First-principles data

crystal; space group; method; remark; energy of mixing from Mn2CoNi and W2CoNi in the Pmmm structure [meV/atom]
MnWCoNi; Fmmm; r2SCAN; doubtful: it includes the strain energy of another functional's geometry; -50.03